r²SCAN+rVV10 run on short-circuited RuAl(110)/Hf₀.₅Zr₀.₅O₂(001)/RuAl(110) capacitor with a ferroelectric Pca2_1 film, 8 cation planes thick, ordered alloy, CsCl-type RuAl strained to fit the film, abrupt single-domain model, polarization counted from cubic fluorite, with 1/2 O removed and 1/2 F added for each outermost cation at its top interface, polarized toward the top interface (remark: not checked against measurements) finished: out-of-plane polarization in the film's middle as a share of the bulk's = 109 %